First-principles data

With MACE-MPA-0 (machine-learned potential), we obtain for BaMnO6SrTe (F-43m, cubic) (remark: not the ground state) a compression modulus of 117 GPa.